First-principles data

[HSE06 hybrid DFT] Ti (P6/mmm), Al(Ti) defect (14-fold site), 1 out of 36: DOS within ~0.4 eV of EF = 0.588 states/eV per atom
[vdW-DF3-opt1] GaRh6Sc5 (Immm), neutral V(Sc) defect (site 3 of 3), 24 atoms per supercell: DOS within ~0.4 eV of EF = 0.351 states/eV per atom
[r2SCAN+rVV10] Hf5N4 (R-3m): DOS within ~0.4 eV of EF = 0.400 states/eV per atom
[DFT (PBEsol)] As3Ga4N (Amm2): DOS within ~0.4 eV of EF = 0.153 states/eV per atom
[DFT (PBEsol)] In3RhSc3Sn2 (P31m): DOS within ~0.4 eV of EF = 0.468 states/eV per atom
[r2SCAN+SOC] AlC2Ti3 (P63/mmc), P(C) defect, 1 out of 16: DOS within ~0.4 eV of EF = 0.311 states/eV per atom
[DFT (PBEsol)] MoNb7 (P4/mmm), neutral V(Nb) defect (site 2 of 4), 32 atoms per supercell: DOS within ~0.4 eV of EF = 1.203 states/eV per atom
[HSEsol] Sc4PdZnAl2 (R-3m): DOS within ~0.4 eV of EF = 0.425 states/eV per atom